Calculated properties

formula & space group & functional & remark & result \\
\hline
Co$_2$FePaO$_6$ & #146 & r²SCAN+U & - & calculated band gap 2.19 eV \\
Tl$_3$PrY$_2$Se$_6$ & #12 & HSE06 & 4f levels left out & calculated band gap 1.72 eV \\
Sr$_9$Ni$_7$O$_{21}$ & #167 & r²SCAN+U & - & nearest neighbours (Ni–O) 1.82 Å; nearest neighbours (Sr–O) 2.40 Å \\
C$_{12}$H$_{12}$N$_2$O$_3$ & #2 & r²SCAN+rVV10 & - & calculated least direct gap 1.86 eV \\
Sc$_2$ZrRh$_5$Ge$_2$ & #127 & r2SCAN & - & electrons per atom (filled shells, Sc 3d) 1.7; band centre from the Fermi level (filled shells, Sc 3d) -2.46 eV; electrons per atom (filled shells, Zr 4d) 2.8; band centre from the Fermi level (filled shells, Zr 4d) -2.73 eV; electrons per atom (filled shells, Rh 4d) 8.4; band centre from the Fermi level (filled shells, Rh 4d) -2.93 eV \\
SrAu$_2$SnGe & #129 & r2SCAN & - & absorption of a small sphere in water (400 to 700 nm) 19 μm²/μm³; absorption of a small sphere in water (700 to 1350 nm) 7.2 μm²/μm³ \\
RbCaHgBr$_5$ & #15 & r²SCAN+rVV10 & - & mean Bader basin volume (Rb) 29.6 Å³; mean Bader basin volume (Ca) 13.8 Å³; mean Bader basin volume (Hg) 26.5 Å³; mean Bader basin volume (Br) 41.9 Å³ \\
Ca$_2$LaNi$_9$ & #166 & r2SCAN & - & formation energy -0.18 eV/atom \\
Ba2RhPt & Amm2 & r2SCAN & - & unscreened plasma energy of free electrons 3.12 eV; least unscreened plasma energy over polarisations 1.93 eV; lowest plasmon 7.20 eV; sunlight absorbed by an opaque piece 57 %; daylight through a 10 nm film 34 %; width of hyperbolic range 0.00 eV \\
RbZn$_4$As$_3$ & #166 & r2SCAN & - & electron density of states mass 0.15 m_e; effective density of conduction states at 300 K 1.4e+18 per cm³; distance to the next conduction band 0.77 eV; hole mass 0.47 m_e; hole density of states mass 1.0 m_e; effective density of valence states at 300 K 2.6e+19 per cm³ \\
Y$_2$Ag$_2$Sn$_3$ & #63 & r2SCAN & - & unscreened plasma energy of free electrons 2.70 eV; least unscreened plasma energy over polarisations 1.73 eV; lowest plasmon 13.12 eV; sunlight absorbed by an opaque piece 46 %; daylight through a 10 nm film 21 %; width of hyperbolic range 0.00 eV \\
CsRbNaBi & #164 & HSE06 & - & calculated least direct gap 0.50 eV; calculated band gap with spin-orbit coupling 0.00 eV \\
trirutile-type nickel tantalate & - & r²SCAN+U & - & electron density of states mass 3.3 m_e; effective density of conduction states at 300 K 1.5e+20 per cm³; distance to the next conduction band of its spin 0.00 eV; hole mass 2.2 m_e; hole density of states mass 2.1 m_e; effective density of valence states at 300 K 7.5e+19 per cm³ \\
Ti$_3$CAsN & #164 & r2SCAN & - & states at the Fermi level per eV per atom of its element (Ti 3d) 0.40; states at the Fermi level per eV per atom of its element (C 2p) 0.031; states at the Fermi level per eV per atom of its element (As 4s) 0.006; states at the Fermi level per eV per atom of its element (As 4p) 0.11; states at the Fermi level per eV per atom of its element (N 2p) 0.040 \\
Ca$_2$RhO$_4$ & #55 & r2SCAN & - & nearest neighbours (Rh–O) 1.99 Å; nearest neighbours (Ca–O) 2.29 Å \\
Ca$_3$ScPd$_4$ & #123 & r2SCAN & - & plasma frequency 4.57 eV; rms Fermi velocity 6.06 ×10⁵ m/s; resistivity times mean free path 16.0 ×10⁻¹⁶ Ω m²; lowest plasma frequency 4.38 eV; highest plasma frequency 4.66 eV; resistivity times mean free path along best axis 14.9 ×10⁻¹⁶ Ω m² \\
SrY(BO$_3$)$_2$ & #148 & HSE06 & - & sizes of the largest moments within atomic spheres (O) 0.12 μB \\
Li$_3$GdP$_2$ & #164 & r2SCAN & - & electron mass (in the ab plane) 0.30 m_e; electron mass (along c) 0.67 m_e \\
Mg$_2$AgGa$_2$ & #12 & r2SCAN & - & states at the Fermi level 0.28 per eV per atom \\
Pb$_2$Cm$_2$O$_7$ & #227 & r²SCAN shifted to the HSE06 gap & - & direct absorption at 589 nm 0.35 per μm; efficiency of an ideal solar cell 0.5 μm thick by direct absorption 12.3 % \\
D019 yttrium trialuminide & #194 & r2SCAN & - & elastic constant (C11) 105 GPa; elastic constant (C12) 56.5 GPa; elastic constant (C13) 46.7 GPa; elastic constant (C33) 169 GPa; elastic constant (C44) 76.7 GPa \\
Sr$_2$CuCl$_6$ & #14 & r²SCAN+rVV10 & - & electron mass (at 7° from c) 9.6 m_e; electron mass (along b) 27 m_e; electron mass (at 7° from the normal to the bc plane) 35 m_e \\
PbY$_2$CoO$_6$ & #14 & r²SCAN+U & - & mean Bader basin volume (Pb) 13.3 Å³; mean Bader basin volume (Y) 12.5 Å³; mean Bader basin volume (Co) 9.2 Å³; mean Bader basin volume (O) 13.2 Å³ \\
Fr$_2$RbAmF$_6$ & #166 & HSE06 & - & calculated band gap 3.72 eV \\